We ran r2SCAN on a (110) slab of Ac2O3 (Pnma) (remark: perhaps lowered by a distortion) and found that its surface energy γ is 0.88 J/m^2.

When the (10-12) surface of Tc2Os3C (P-6m2) is calculated with r2SCAN, the surface energy γ is 3.58 J/m^2.

We ran r²SCAN+rVV10 on the (101) surface of C4H11NBr2 (Pnma) and found that its surface energy γ is 0.17 J/m^2.

When a (131) slab of CaTi2O4 (Cmcm) is calculated with r2SCAN, the surface energy γ is 1.19 J/m^2.

When a (20-1) slab of BeAl4Te7 (P2_1) is calculated with r2SCAN, the surface energy γ is 0.26 J/m^2.

When a (110) slab of AgGaSi2As4 (I-4) is calculated with r2SCAN (remark: may be polar), the surface energy γ is 0.65 J/m^2.

We ran PBEsol on a (10-10) slab of Li6Al2Si (P-3m1) and found that its surface energy γ is 0.88 J/m^2.

We ran r²SCAN+rVV10 on the (01-12) surface of Li7MgCu4Ge3Si (R3m) and found that its surface energy γ is 1.11 J/m^2.